According to r2SCAN meta-GGA, Zr6Ag3Al2In in Cmmm has a cell volume per atom of 19.9 Å³/atom.
At the DFT (PBEsol) level, Ba2HgTe2F2 in P-4m2 shows a B0 of 42 GPa.
At the DFT (PBEsol) level, Sc3CuO6 in P-1 (biaxially strained by +3% in the (010) plane) shows a cell volume per atom of 11.1 Å³/atom.
According to r2SCANh, Au2ZnSiTe4 in I-42m has a cell volume per atom of 29.1 Å³/atom.
At the SOGGA level, double perovskite Sr2AlNbO6 shows a lowest ω_opt(Γ) (< 0 if imaginary) of -28.27 cm-1.
According to mBEEF, ScZn3GaO6 in R3m has a cell volume per atom of 11.7 Å³/atom.
At the HSE06 hybrid DFT level, ordered Ga0.6Al0.4P0.4Sb0.6 in R3m shows a calculated lowest direct band-gap energy E_dir of 0.769 eV.
According to PBEsol+SOC, ordered SrMg0.5Zn0.5 in P4/mmm has an average DOS within approximately ±0.2 eV of the Fermi level of 0.752 states/eV per atom, a Fermi velocity averaged over the Fermi surface of 4.270 10⁵ m/s, a polycrystalline shear modulus in the Voigt-Reuss-Hill approximation of 14.77 GPa, a Hill-averaged Young's modulus of 36.74 GPa, an elastic stiffness constant C11 of 39.23 GPa and an elastic stiffness constant C12 of 15.29 GPa.
According to vdW-DF2, Mg5VO6 in C2/m has an E_form of -2.94 eV/atom.
At the DFT (PBEsol) level, PbCd3Se3Te in Pmm2 shows a cell volume per atom of 32.1 Å³/atom.
According to r2SCAN+D4, BeZn3TeS3 in R3m has an E_form of -0.87 eV/atom.
According to optB88-vdW, Sb2Se5 in Fdd2 (remark: doubtful: it includes the strain energy of another functional's geometry) has an E_form of -0.01 eV/atom.
According to r2SCAN meta-GGA, HfNb5N6 in P-6m2 has a cell volume per atom of 10.8 Å³/atom.
At the B3LYP level, CsIrSe2 in P63/mmc (same cell size and shape as CsIrS2) shows a calculated lowest direct band-gap energy E_dir of 2.416 eV.
At the r2SCAN meta-GGA level, SrPtWO6 in P312 shows an E_form of -2.02 eV/atom.
According to AM05, LiZn2GaAl in I-4m2 has an E_form of -0.02 eV/atom.